GaAuTe2 (C2/m) by MACE-MPA-0 (machine-learned potential) → lowest optical phonon at the zone centre (negative if imaginary) 18.45 cm⁻¹
AlSc2N3 (Immm), -3% isotropic strain within the (001) plane by CHGNet 0.3.0+D3(BJ) (machine-learned potential) → lowest optical phonon at the zone centre (negative if imaginary) 209.8 cm⁻¹
SnSi3Ge4 (P-43m), +1% isotropic strain within the (001) plane by MACE-MPA-0 (machine-learned potential) → lowest optical phonon at the zone centre (negative if imaginary) 79.41 cm⁻¹
MnTiN (I-4m2) by MACE-MPA-0 (machine-learned potential) → lowest optical phonon at the zone centre (negative if imaginary) 140.5 cm⁻¹
TaBiO4 (Cmmm) by GGA-PBEsol → lowest optical phonon at the zone centre (negative if imaginary) -89.36 cm⁻¹, mean electronic relative permittivity 6.902
NbKO3 (Pm-3m), -1% isotropic strain within the (001) plane by GGA-PBEsol → lowest optical phonon at the zone centre (negative if imaginary) -218.4 cm⁻¹
alpha-MoB2 (P6/mmm), +2.25% shear strain between [0001] and [11-20] by MACE-MPA-0 (machine-learned potential) → lowest optical phonon at the zone centre (negative if imaginary) 306.0 cm⁻¹
LuNbO4 (P-4m2) by MACE-MPA-0 (machine-learned potential) → lowest optical phonon at the zone centre (negative if imaginary) -157.7 cm⁻¹